Computed values

ordered BaTe0.5Se2.5 [Cm], (110) facet, outermost layer Se, subsurface BaSe2 by r²SCAN+rVV10 → work function 4.76 eV
α-strontium pyrovanadate, (001) facet, outermost layer O, subsurface O and SrO2, from the bulk band edges by HSE06 → ionization potential 7.71 eV
SrSe2F10 [C2/c], (111) facet, outermost layer F, subsurface half a plane of F, F (out of SeF2), half a plane of F, half a plane of F, SeF (out of SeF2), half a plane of F, Se and Sr, from the bulk band edges by r²SCAN+rVV10 → electron affinity 4.13 eV
Tl2Au2P2Se6 [C2/m], (100) facet, outermost layer Se, subsurface Tl, from the bulk band edges by r²SCAN+rVV10 → electron affinity 4.06 eV
Y3WB7 [Cmcm], (100) surface, ending in Y3WB7 over Y3WB7 by r²SCAN → work function 3.93 eV
Bi4(P2S6)3 [P21/c] by r²SCAN+rVV10 → computed layer band gap 2.36 eV, computed layer least direct gap 2.37 eV, computed layer band gap with spin-orbit coupling 1.86 eV
ZnTe, N migration by the interstitial mechanism, zinc-blende, charge 0, unpaired electrons: 1 by HSE06 (remark: The search reached its limit of time before it had tried every likely hop, so a lower path is likelier than usual; this method missed its lab check) → migration barrier (in all three dimensions) 0.87 eV
C [Fd-3m], (110) surface, ending in half a plane of C over C by r²SCAN → surface energy 4.90 J/m² [experiment: C (diamond, Fd-3m): surface energy = 5 J/m² (freshly cleaved, rounded value)]